[SevenNet-0 (machine-learned potential)] TiOsCoGa in No. 216: VRH shear modulus G = 42.93 GPa, polycrystalline Young's modulus (Hill) = 120.4 GPa, stiffness matrix element C11 = 232.4 GPa, stiffness matrix element C12 = 190.5 GPa, stiffness matrix element C44 = 69.08 GPa, Poisson's ratio (Hill) = 0.402
[SevenNet-0 (machine-learned potential)] Ir2PdMg3 in No. 65: VRH shear modulus G = 24.99 GPa, polycrystalline Young's modulus (Hill) = 70.35 GPa, Poisson's ratio (Hill) = 0.407, longitudinal sound velocity vl (polycrystalline) = 3.982 km s⁻¹, transverse elastic wave velocity in the polycrystal = 1.573 km s⁻¹, elastic-constant Debye temperature TD = 213.1 K
[PBEsol] ordered Sr0.5Ca0.5Al2O4 in No. 6: VRH shear modulus G = 87.67 GPa, polycrystalline Young's modulus (Hill) = 221.5 GPa, highest zone-center phonon frequency of the computed cell = 710.0 cm^-1, enthalpy of mixing ΔH_mix from the P21/m end members CaAl2O4 and SrAl2O4 = 7.306 meV atom⁻¹, Poisson's ratio (Hill) = 0.263, longitudinal sound velocity vl (polycrystalline) = 8.234 km s⁻¹
[PET-OMAD-S (machine-learned potential)] Ti2GaSb3 in No. 115: VRH shear modulus G = 65.09 GPa, polycrystalline Young's modulus (Hill) = 159.5 GPa, stiffness matrix element C11 = 154.6 GPa, stiffness matrix element C12 = 77.30 GPa, stiffness matrix element C13 = 54.58 GPa, stiffness matrix element C33 = 189.0 GPa
[PET-OMAD-S (machine-learned potential)] Au in R-3m: VRH shear modulus G = 23.37 GPa, polycrystalline Young's modulus (Hill) = 66.89 GPa, energy relative to fcc = 3.59 meV atom⁻¹, Poisson's ratio (Hill) = 0.431, longitudinal sound velocity vl (polycrystalline) = 3.162 km s⁻¹, transverse elastic wave velocity in the polycrystal = 1.101 km s⁻¹; vs expt.: Au (Fm-3m): shear modulus 28.5 GPa (polycrystal, hard-drawn), Young's modulus 80 GPa, Poisson's ratio 0.44 (293 K), transverse speed of sound 1.2 km/s (approximate); Au (phase not stated): longitudinal speed of sound 3.24 km/s (plate (bulk) velocity)
[MACE-MPA-0 (machine-learned potential)] Ba2AuAl2 in No. 166: VRH shear modulus G = 6.22 GPa, polycrystalline Young's modulus (Hill) = 16.85 GPa, stiffness matrix element C11 = 62.89 GPa, stiffness matrix element C12 = 23.55 GPa, stiffness matrix element C13 = 4.47 GPa, stiffness matrix element C33 = 19.77 GPa
[PET-OMAD-S (machine-learned potential)] TaV2W2Mo in No. 38: VRH shear modulus G = 73.97 GPa, polycrystalline Young's modulus (Hill) = 200.2 GPa, Poisson's ratio (Hill) = 0.353, longitudinal sound velocity vl (polycrystalline) = 4.874 km s⁻¹, transverse elastic wave velocity in the polycrystal = 2.323 km s⁻¹, elastic-constant Debye temperature TD = 314.9 K
[MACE-MPA-0 (machine-learned potential)] ZrPd5 in No. 65: VRH shear modulus G = 64.11 GPa, polycrystalline Young's modulus (Hill) = 169.5 GPa, Poisson's ratio (Hill) = 0.322, longitudinal sound velocity vl (polycrystalline) = 4.792 km s⁻¹, transverse elastic wave velocity in the polycrystal = 2.457 km s⁻¹, elastic-constant Debye temperature TD = 323.5 K